First-principles data

Q: What does WC give for trigonal TiO₂ in P3₁21, trigonal (remark: doubtful)?
A: The orientationally averaged effective hole mass (harmonic average) is 1.611 mₑ.
Measurements on TiO2 (anatase, I41/amd) find a hole mass of 0.8 m_e.

Task: estimate the DFT (r2SCAN) result for tetragonal La₂Pt₂Pd₂P₃ in I4̄m2, tetragonal.
Answer: average volume per atom 18.9 Å³/atom

Task: estimate the DFT (r2SCAN) result for hexagonal Ti₂Sn in P6₃/mmc, hexagonal.
Answer: compression modulus 123 GPa

Q: What does DFT (r2SCAN) give for orthorhombic CaCoIn in Pnma, orthorhombic (pressure: 1 GPa)?
A: The average volume per atom is 20.3 Å³/atom.

Q: What does r2SCAN+rVV10 give for Cu3As2O8 in P-1 (remark: not the ground state; doubtful: it includes the strain energy of another functional's geometry)?
A: The enthalpy of formation is -1.10 eV/atom.
When Cu3As2O8 (P21/c) is measured, the formation enthalpy is -1522.6 kJ/mol (298 K).

Q: What does vdW-DF3-opt1 give for Hf2Ge in I4/mcm (-1.5% uniaxial strain along [110]) (remark: doubtful)?
A: The electronic DOS in a window of about ±0.2 eV centered on the Fermi energy is 0.402 states/eV per atom.

Task: estimate the DFT-PBEsol result for gamma-Ge₃N₄.
Answer: average volume per atom 10.0 Å³/atom

Q: What does hybrid DFT (HSE06) give for orthorhombic YNi₂B₂ in Fddd, orthorhombic (under uniaxial strain of -1% in the [001] direction)?
A: The computed VBM–CBM gap is 0.00 eV.